Simulation summary

Within PET-MAD-S 1.6 (machine-learned potential), the (001) face of Sc₂SbSe (space group Pmmn) (13.8 Å slab) is found to have a surface energy of 1.09 J m⁻².
The (110) surface of ScZrRuCo (space group F-43m) (6.7 Å film) was studied in r²SCAN+rVV10, where its surface energy equals 2.42 J m⁻².
The (100) face of TlHBr₂ (space group I4/mcm) (7.3 Å slab) was studied in HSE06 hybrid DFT (remark: doubtful: the reference from which the result counts may be unsound), where its surface energy equals 0.01 J m⁻².
The (100) face of AuPt (space group Cmmm) (9.7 Å slab) was studied in vdW-DF3-opt1 (remark: doubtful: it includes the strain energy of another functional's geometry), where its surface energy equals 2.12 J m⁻².
The (001) face of MgCa₂O₃ (space group Immm) (4.9 Å slab) was studied in DFT-LDA (remark: doubtful: it includes the strain energy of another functional's geometry), where its surface energy equals 1.81 J m⁻².
The (112̄0) face of ZrHfSbAs (space group P6̄m2) (5.8 Å slab) was studied in r2SCAN meta-GGA, where its surface energy equals 1.45 J m⁻².
Within HSE12s+SOC, the (110) surface of Ca2LaY (space group P4mm) (5.3 Å film) (remark: doubtful: it includes the strain energy of another functional's geometry) is found to have a surface energy of 0.63 J m⁻².
The (001) face of MoSi2-type Al₂Os (4.1 Å slab) was studied in PET-MAD-S 1.6+D3(BJ) (machine-learned potential), where its surface energy equals 2.18 J m⁻².